Simulation summary

Compound & Symmetry & System & Theory & Remark & Result \\
\hline
CGeSn$_{2}$ & R3m, rhombohedral & (11$\bar{2}$0) slab, 5.9 Å thick layer & PBEsol & - & theoretical direct gap E$_{g}$,dir 0.398 eV \\
B$_{2}$NP & Cm, monoclinic & point defect $\mathrm{Vac_{P}}^{0}$ (site 2 of 3), 36-atom supercell, elemental reference states & r2SCAN & doubtful: it includes the strain energy of another functional's geometry & formation enthalpy 2.6 eV \\
Al$_{2}$Cu & C2/m, monoclinic & (100) slab, 11.9 Å thick layer & PBEsol & - & vacuum work function 4.2 eV \\
ordered Si$_{0.625}$Ge$_{0.375}$ & P$\bar{4}$3m, cubic & point defect $\mathrm{Sb_{Si}}$ (next to 3 Ge and 1 Si), doped with 10% antimony & PBEsol & - & a 5.574 Å; average bond length at the dopant site (4 nearest neighbors) 2.595 Å; lattice volume change on a per-atom basis 3.451 % \\
tetragonal iron telluride & P4/nmm, tetragonal & 2D form, 1L & PBEsol & - & net magnetization 1.0 μ_B/atom \\
defect chalcopyrite CdIn2Se4 & I-4 & - & r2SCAN & - & C44 23.01 GPa \\
tungsten diphosphide & P$\bar{6}$m2, hexagonal & - & PBEsol & - & Voigt–Reuss–Hill shear modulus 84.46 GPa; Hill-averaged Young's modulus 215.6 GPa; C11 221.6 GPa; C12 76.30 GPa; C13 127.0 GPa; C33 458.8 GPa \\
orthorhombic platinum silicide & Pnma, orthorhombic & (100) slab, 8.4 Å thick layer & PET-OMAD-S (machine-learned potential) & - & surface energy per unit area 1.7 J/m^2 \\